DFT-PBEsol run on Ag₂CuAl₂ in No. 44, neutral Cu-on-Ag antisite (CuAg) (next to 6 Ag, 2 Al and 4 Cu), 35-atom simulation cell, with respect to the elemental phases finished: defect formation energy = 0.2 eV
rVV10 run on ordered SnS₁.₅Te₀.₅ in No. 26, two-dimensional (2D) nanosheet, 1-layer-thick film (remark: doubtful) finished: vacuum work function = 5.7 eV
DFT (r2SCAN) run on Y₅PtTe₄ in No. 69, substitutional Lu impurity at the Y site (LuY) (next to 6 Te), on 1 of 15 sublattice sites finished: density of electronic states g(E) within roughly 0.4 eV on either side of the Fermi level = 0.561 states/eV per atom
SCAN+rVV10 run on Li2RhGa in F-43m (remark: doubtful) finished: refractive index n (λ = 193 nm) = 1.197
SevenNet-l3i5 (machine-learned potential) run on Hf₂MnB₂ in No. 127 (remark: without LO-TO splitting) finished: highest optical phonon frequency at Γ = 724 cm^-1
hybrid DFT (HSE06) run on TiMo3, (010) film, about 9 Å thick ({110} on the underlying cubic axes), with Al for the outermost Ti finished: vacuum work function = 4.6 eV
DFT (LDA) run on InGa₂Al₂P₅(100) in No. 119, 5.9 Å thin film finished: EA = 5.3 eV
DFT (r2SCAN) run on AlB2-type MgB₂, substitutional Nb impurity at the Mg site (NbMg), x_Nb = 12.5% finished: density of electronic states g(E) within roughly 0.4 eV on either side of the Fermi level = 0.259 states/eV per atom
DFT (r2SCAN) run on BaPbCl₄ in No. 123 finished: conduction-band effective mass = 0.46 m0
AM05 run on TaNb14Mo in P4/mmm, neutral Nb vacancy (site 2 of 5), 32-atom cell, from the pure elements (remark: doubtful: it includes the strain energy of another functional's geometry) finished: defect formation energy = 3.0 eV
hybrid DFT (HSE06) run on PtNi₈ in No. 139 finished: net magnetic moment μ = 0.8 μB per atom
DFT-PBEsol run on ScZrSe, (101) film, about 10 Å thick (on the ordered crystal's own axes) finished: vacuum work function = 3.5 eV
r2SCAN+SOC run on Hf₄Ti₂Al₃C₃ in No. 15, substitutional N impurity at the C site (NC) (site 2 of 2), on 1 of 6 sublattice sites finished: density of electronic states g(E) within roughly 0.4 eV on either side of the Fermi level = 0.335 states/eV per atom
DFT-PBEsol run on TiAl₇ in No. 225, neutral vacant Ti site (VTi), simulation box of 32 atoms finished: density of electronic states g(E) within roughly 0.4 eV on either side of the Fermi level = 0.511 states/eV per atom
SevenNet-0 (machine-learned potential) run on TlHfS2F in P21/m finished: average volume per atom = 25 A^3/atom
DFT (r2SCAN) run on BaCoGa₆ in No. 123, substitutional Zn impurity at the Ga site (ZnGa) (next to 5 Ga), x_Zn = 16.7% finished: density of electronic states g(E) within roughly 0.4 eV on either side of the Fermi level = 0.548 states/eV per atom
vdW-DF2 run on FrScSe₂(112̄0) in No. 194, 4.0 Å thin film finished: calculated bandgap = 2.2 eV
hybrid DFT (HSE06) run on AlGaSi₂O₆ in No. 157 finished: ΔEf = -2.6 eV per atom
hybrid DFT (HSE06) run on Th3P4-type La₃S₄, substitutional Br impurity at the S site (BrS), on 1 of 16 sublattice sites (remark: doubtful: the average over energy may be far from the value at the Fermi level itself, and can even change the other way) finished: density of electronic states g(E) within roughly 0.4 eV on either side of the Fermi level = 0.507 states/eV per atom
DFT (r2SCAN) run on FeCoZn in No. 107 finished: net magnetic moment μ = 1.5 μB per atom
DFT-PBEsol run on Sr₂PdGa₃ in No. 187 (remark: without LO-TO splitting) finished: highest optical phonon frequency at Γ = 219 cm^-1
optB88-vdW run on L12 VIr₃, substitutional Sb impurity at the vanadium site (Sb_V), on 1 of 8 sublattice sites (remark: doubtful: it includes the strain energy of another functional's geometry) finished: substitutional energy = 3.3 eV
DFT-PBEsol run on AgCr4AlS8 in F-43m (remark: not the ground state) finished: largest on-site spin moment = 2.747 Bohr magnetons
MACE-MPA-0 (machine-learned potential) run on FeCu₄Se₂S₂ in No. 42 finished: shear modulus (VRH average) = 30.40 GPa, Young's modulus E in the Hill approximation = 77.98 GPa, maximum phonon frequency at Γ (simulation cell) = 303.9 cm^-1, formation energy referenced to the I4̄2m phases of FeCu₄S₄ and FeCu₄Se₄ = 5.963 meV atom⁻¹, ν_VRH = 0.283, isotropic aggregate VP = 4.325 km s⁻¹
DFT-PBEsol run on Ru₃GeSi₂(110) in No. 123, 6.2 Å thin film finished: specific surface energy = 1.8 J m-2
DFT (r2SCAN) run on YZr₂Ga(010) in No. 63, 10.3 Å thin film finished: specific surface energy = 0.9 J m-2
DFT (r2SCAN) run on TaNb2W3C3 in P3m1, neutral W vacancy (site 1 of 3), 36-atom cell, from the pure elements finished: defect formation energy = 3.4 eV
hybrid DFT (HSE06) run on TaTi₃Si₄ in No. 36 finished: calculated bandgap = 0.0 eV
PBEsol+D3(BJ) run on CsH₂I in No. 59 finished: average volume per atom = 27 A^3/atom
hybrid DFT (HSE06) run on MoRu3Al2 in P4/mmm, Ge substituting for Al, 1 in 8 finished: substitutional energy = 0.8 eV
DFT (r2SCAN) run on ScVO₄ in No. 63, substitutional Sn impurity at the vanadium site (Sn_V), on 1 of 6 sublattice sites finished: total spin moment per cell = 1 Bohr magnetons, largest on-site spin moment = 0.370 Bohr magnetons
rev-vdW-DF2 run on Hf2Te3Se3 in Pm (remark: doubtful) finished: density of electronic states g(E) within roughly 0.4 eV on either side of the Fermi level = 0.248 states/eV per atom